pseudomorphic Ta on bare θ-TaN(0001), ending in Ta | RPBE (remark: the same calculation in r2SCAN+rVV10 missed its lab check on wetting) | per-atom energy of deposited monolayer 1 relative to the unstrained bulk metal (negative if the film wets the substrate): -0.15 eV | energy cost per atom of growing monolayer 2 from strain-free bulk metal: 0.11 eV | energy cost per atom of growing monolayer 3 from strain-free bulk metal: 0.11 eV | formation energy of the first monolayer per unit area, from the bulk metal and the bare substrate: -0.32 J/m^2 | adsorption energy per atom of the first monolayer, free-atom reference (positive = exothermic): 7.63 eV